First-principles data

When a vacancy on an O site near the interface of SiO₂ with polar-face 4H-SiC (structure model 3) (a-SiO₂, 0.8 Å from interface 1 with the Si-terminated (0001) face of 4H-SiC, 2-Si-bonded site) is calculated with HSE06 (remark: one site in one model; the carrier is trapped on other atoms nearby), the net spin moment (charge state -1) is 1 μB, the shortest distance across the vacancy, Si-Si (charge state -1) is 2.36 Å and the largest Hirshfeld spin of one atom, on Si (charge state -1) is 0.34 μB.